{"compound": "RbTlC4O4", "space_group": "No. 8", "method": "r2SCAN", "high-frequency dielectric constant ε∞ (r2SCAN)": 3.19}
{"compound": "Li2TiWO6", "space_group": "No. 146", "method": "PBEsol", "net spin moment [Bohr magnetons per atom]": 0.00}
{"compound": "NaPt3Cd2H", "space_group": "No. 123", "method": "r2SCAN", "net spin moment [Bohr magnetons per atom]": 0.00}
{"compound": "Sn2SeS", "space_group": "No. 26", "method": "r2SCAN", "electron effective mass for density of states calculations [m_0]": 0.44, "lightest principal electron mass [m_0]": 0.16, "electron effective mass in the heaviest direction [m_0]": 0.55, "energy separation to the next conduction band at the CBM [eV]": 0.84, "hole DOS mass [m_0]": 0.61, "smallest principal effective mass of holes [m_0]": 0.19}